Formula; Space group; System; Functional; Remark; Result
SrWO4(110) surface; P21/c; -; r2SCAN+rVV10; -; surface energy per unit area 0.51 J m⁻²
CaLaLuHfO6(11-2) surface; Pc; -; r²SCAN; -; surface energy per unit area 1.35 J m⁻²
Ca2Ag2InV3O12(130) surface; Cc; -; r²SCAN; perhaps lowered by a distortion; surface energy per unit area 0.76 J m⁻²
Ta5WCrC5; Cmmm; -; r²SCAN; -; V/N 11.7 Å³/atom
RuTeS(100) surface; P213; -; r2SCAN+rVV10; -; E_vac − E_VBM 5.06 eV
AlHf3N5(2-1-13) surface; P-31m; -; r²SCAN; may be polar; surface energy per unit area 1.34 J m⁻²
MgBe3Po2Te2; P-4m2; -; an optimally tuned hybrid (PBE-based); -; "tuned short-range exact-exchange mixing parameter 36.7 %; Wannier function spread (tuning orbital) 3.26 Å²"
AlTaO4; Cmmm; -; r²SCAN; -; computed band gap 2.41 eV
LaCo2Ge2; I4/mmm; -; GGA-PBEsol; -; E_f -0.63 eV atom⁻¹
MnVO4; I41md; -; r2SCAN+U; -; V/N 9.6 Å³/atom
Ru7IrO16; Immm; -; r²SCAN; -; "shear elastic modulus 108 GPa; E-modulus 286 GPa"
zinc-blende BSb; -; -; HSE; -; computed band gap 1.22 eV
Cr5IrTa6O24; P2/m; -; r2SCAN+U; -; "theoretical density 8.11 g cm⁻³; energy above the convex hull of competing phases 44 meV atom⁻¹"
BeSiAs2(010) surface; Pmc21; -; r²SCAN; -; surface energy per unit area 0.53 J m⁻²
Zr5Ge3O; P63/mcm; (0001) surface; GGA-PBEsol; -; surface energy per unit area 1.88 J m⁻²
CuNbF8; P21/c; -; r2SCAN+rVV10; -; V/N 13.4 Å³/atom
Ca2NiSi3; Fmmm; -; r²SCAN; -; net spin moment 0.00 μ_B/atom
BeZnSi2As4(102) surface; C2; -; the study of adsorption in HSE06 (starting from r2SCAN's structures); -; energy of adsorption of CO from the Heyd–Scuseria–Ernzerhof (HSE06) functional -0.75 eV
MgAs2O6; C2/c; -; r²SCAN; -; computed band gap 3.90 eV
Mg5PtV12O36; P-1; -; r²SCAN; -; E_f -2.54 eV atom⁻¹
YFe2Si2(103) surface; I4/mmm; -; r²SCAN; -; surface energy per unit area 1.62 J m⁻²
Nb4GeB4; Immm; -; r²SCAN; -; V/N 11.8 Å³/atom
Ta6Co8Be15; Fm-3m; -; r²SCAN; -; incompressibility 193 GPa
Ca6CoCr5O24; I-4m2; -; r2SCAN+U; the magnetic order is undecided; "site magnetic moment (max.) 0.44 Bohr magnetons; magnetisation μ0M 0.02 T; energy by which FM order is favored over the best competing order 0.0 meV per magnetic atom"
RbNaCu2O4; Pnma; -; r²SCAN; -; "Wulff-averaged surface energy 0.28 J m⁻²; fractional area of the dominant set of symmetry-equivalent faces on the Wulff polyhedron 60 %; degree of flatness of the equilibrium particle shape 1.81; Wulff shape elongation 1.96; equilibrium morphology sphericity 0.75; formation energy E_f of 5 nm NPs -1.066 eV atom⁻¹"
Rb2AgPbBiTe4; P3m1; -; r2SCAN+rVV10; -; E_f -0.67 eV atom⁻¹
BaNb2O6(112) surface; C2221; -; r²SCAN; -; surface energy per unit area 1.00 J m⁻²
SrAg4Sb2; R-3m; -; GGA-PBEsol; -; computed band gap 0.00 eV
CaMgO2; Pmmn; -; r²SCAN; -; "theoretical density 3.46 g cm⁻³; energy above the convex hull of competing phases 95 meV atom⁻¹; crystal binding energy relative to isolated atoms 5.37 eV atom⁻¹"
HfTiN2; P63/mmc; neutral vacancy on the nitrogen sublattice; r²SCAN; -; vacancy-induced change in total magnetic moment 0.00 Bohr magnetons
Ag15BiAl16Te8S24; P1; non-spin-polarized; r2SCANh; -; theoretical density 4.47 g cm⁻³
CsNb30C15O6; P-31m; -; r²SCAN; -; net spin moment 0.00 μ_B/atom